Computed values

1. rutile SnO2(110) hydroxylated to 4.7 terminal OH and 4.7 bridging OH per nm², surface Sn atom (bonded to 5 O, and to O of the adsorbate; 2.0 Å below the adsorbate-free surface's top heavy atom) beside the adsorbed product of the step OH* + CF3COOH → O2CCF3* + H2O, surface coverage 0.78 nm⁻²: r2SCAN ΔSCF on r2SCAN+rVV10 geometries (remark: its lab check passed, but had no case like this; its calibration, in a metal, may not carry over; the product may have lower forms) EB(Sn 3d5/2) (adsorbate-free surface E_vac = 0, calibrated to one experimental line) 492.41 eV
2. ZnO(0001) (wurtzite, hydroxylated, 5.6 bridging OH/nm²), Sn atom (in C2H7O3Sn; bonded to 3 O, and to 2 O of the surface) of the adsorbed product of the step O-Sn(OMe)3* + H2O → O-Sn(OH)(OMe)2* + MeOH (earlier: Sn(OMe)4 monomer binds at O-H and loses OMe as MeOH), surface coverage 0.92 nm⁻²: HSE06 ΔSCF on r2SCAN+rVV10 geometries (remark: its lab check passed, but had no case like this; the slab has an unscreened polarization field; the slab's own field lowers the top's lines by roughly 0.2 eV against the substrate's; its calibration, in a metal, may not carry over; the product may have lower forms) EB(Sn 3d5/2) (adsorbate-free surface E_vac = 0, calibrated to one experimental line) 489.90 eV